{"formula": "BiClCuP", "sg": "P3m1", "xc": "DFT-LDA", "remark": "without LO-TO splitting", "top zone-centre optical mode [cm^-1]": 432}